Computed values

bare TiN(100) surface, band of the umbrella of CH3 bonded to Si (3 modes per cell) at the reacting site after the step SiMe3Cl → SiMe3* + Cl*, 1.2 nm² cell; r2SCAN+rVV10 (remark: such values missed their lab check in r2SCAN+rVV10; the product may have lower forms); lowest harmonic normal-mode frequency within the band: 1278 cm-1; harmonic vibrational frequency of the band's highest mode: 1300 cm-1
amorphous In-Zn oxide (In:Zn = 1:3), Zn atom (bonded to 3 O; 1.15 Å from the defect) at an O vacancy (charge 0; the missing O was bonded to 4 Zn; nearest metals Zn at 1.2 Å, Zn at 1.5 Å, Zn at 2.6 Å, Zn at 3.0 Å and Zn at 3.0 Å); r2SCAN (remark: such values missed their lab check; a learned potential made the glass; it may ionize in a larger cell; includes a lasting rearrangement of the glass); C_Q(⁶⁷Zn): -14.3 MHz; η (EFG): 0.38
the reaction HCOOH* → CHOH* + O* on Mo(110) precovered with 2.9 (CH3)3CN per nm², 1.75 nm² cell; rev-vdW-DF2 (remark: this method missed its lab check on clean surfaces' barriers); activation energy from the adsorbed reactant: 0.38 eV; reverse barrier height, E_b,rev, from products at infinite separation on the surface: 1.80 eV
interstitially incorporated Ru in amorphous Sc₂O₃, charge +4, Fermi level at mid-gap, mean over cells' lowest sites; HSE06 on r2SCAN geometries (remark: not checked against measurements; a learned potential made the glass); E_sol (ref. free Ru atom): -2.09 eV
clean Rh(111), ordered monolayer of the carboxylic acid C13H10O2 (R-COOH → RCOO* + ½ H2, R = biphenyl-4-yl), 3.22 molecules per nm², 1 per cell; BEEF-vdW on rev-vdW-DF2 geometries (remark: not checked against measurements); monolayer formation energy per molecule from the uncoated substrate and the vapor (negative values favorable): -0.99 eV; Φ_bare: 5.37 eV
SiHCl₃* → SiHCl₂* + Cl* on Ru/Si-terminated CsCl-type RuSi(110) with 7.2 Cl/nm² preadsorbed, 0.97 nm² cell; rev-vdW-DF2 (remark: the surface itself rearranges; the layer rearranges into a higher form than its reference, and a lower one may exist; DFT didn't follow the whole path); length of the breaking Si-Cl bond in the transition state: 2.38 Å; ν_imag of the transition state (magnitude, slab frozen): 146 cm-1; net atomic Bader charges summed over the adsorbate in the transition state: -0.12 e; ZPE correction to the forward barrier: -0.03 eV
gaseous Ir(NH2)2, name: diamidoiridium; G0W0@ωB97X-D3(BJ)//ωB97X-D3(BJ) (remark: not checked against measurements); electron binding energy of occupied level 1, numbered downward from the highest with degenerate levels taken together: 8.0 eV; electron binding energy of occupied level 2, numbered downward from the highest with degenerate levels taken together: 8.4 eV; electron binding energy of occupied level 3, numbered downward from the highest with degenerate levels taken together: 8.6 eV; electron binding energy of occupied level 4, numbered downward from the highest with degenerate levels taken together: 9.1 eV; electron binding energy of occupied level 5, numbered downward from the highest with degenerate levels taken together: 9.6 eV; electron binding energy of occupied level 6, numbered downward from the highest with degenerate levels taken together: 9.9 eV
amorphous 3:2:1 indium-gallium-zinc oxide, O atom (neighbours Ga at 1.85 Å (which has 4 O), In at 2.19 Å (6 O), In at 2.22 Å (4 O); 3.24 Å from the defect) at an O vacancy (charge 0; the missing O was bonded to 3 In and 1 Zn; nearest metals In at 1.9 Å, Zn at 1.9 Å, In at 2.1 Å, In at 3.2 Å and Zn at 3.5 Å); r2SCAN ΔSCF (remark: not checked against measurements; a learned potential made the glass; it may ionize in a larger cell); core-electron binding energy shift ΔCEBE of O 1s from the O mean in the defect-free film: -0.64 eV